Ru(tmm)(CO)3 adsorbed on Ru(10-15) precovered with 11.8 H per nm², 1.69 nm² cell, tmm: trimethylenemethane
functional: rev-vdW-DF2
remark: a ligand is bound by another atom than usual
shortest Ru(adsorbate)–Ru(surface) bond length: 2.69 Å
shortest C–Ru bond length between adsorbate and surface: 2.07 Å
shortest O–Ru bond length between adsorbate and surface: 2.23 Å
longest Ru-C bond length in the adsorbate: 2.19 Å
C–C bond distance in the adsorbate: 1.45 Å
longest C-O bond length in the adsorbate: 1.25 Å